Crystal, Case, Theory, Remark, Result
β-Si₃N₄(0001) surface with 6.0 NH₂ groups and 6.0 NH groups per nm², "etch step (*N)2(*NH)SiH + H2O(g) → (*N)2SiH(OH)···*NH2 (H2O adding across the Si-N back bond (to *NH)), 1.50 nm² supercell", r2SCAN+rVV10, -, Si-O distance at the transition state (a bond that the reaction forms) 2.01 Å; N-H distance at the transition state (a bond that the reaction forms) 1.28 Å; oxygen–hydrogen separation in the transition state for the bond that breaks 1.18 angstrom; lower limit for the imaginary reaction-coordinate frequency of the activated complex 968 cm⁻¹
gaseous In(NH2), name: amidoindium, binary-encounter-Bethe (BEB) theory on Hartree-Fock orbitals with an ωB97M-V threshold, not checked against measurements, "electron-impact ionization rate constant (Maxwellian EEDF, T_e = 2 eV) 4.9e-16 m³/s; electron-impact ionization rate constant (Maxwellian EEDF, T_e = 3 eV) 2.9e-15 m³/s; electron-impact ionization rate constant (Maxwellian EEDF, T_e = 5 eV) 1.4e-14 m³/s; electron-impact ionization rate constant (Maxwellian EEDF, T_e = 10 eV) 5.9e-14 m³/s"
Si_3≡Si• + H near the Al₂O₃/Si(001) interface, "0.9 Å beneath the top (001) surface of Si in contact with Al₂O₃, interface 1", HISS, one site in one model; a lower structure may be missing; the same calculation in HSE06 missed its lab check, "binding energy E_b referenced to an isolated H atom, positive for a bound state, with the defect charge unchanged at 0 3.24 eV; binding energy relative to an isolated H atom with the Fermi level at the Si valence band maximum (positive = bound) 3.06 eV; E_bind (isolated H atom reference, E_F = E_V + E_g/2 of Si, > 0 if bound) 3.24 eV; hydrogen binding energy referenced to the free atom for a Fermi level at the silicon conduction band edge (positive when bound) 2.70 eV"
Si(111) with top-site H termination (one H per top Si atom) and 7.8 Br per nm² substituted for H, "reaction H(surface) + HBr(g) → Br(surface) + H2(g), surface unit cell of 1.15 nm²", RPBE//r2SCAN+rVV10, r2SCAN+rVV10 missed its lab check on metals, mean ΔE_rxn from zero up to this coverage -0.47 eV; mean energy change of the reaction on going from 5.2 nm⁻² to this coverage -0.28 eV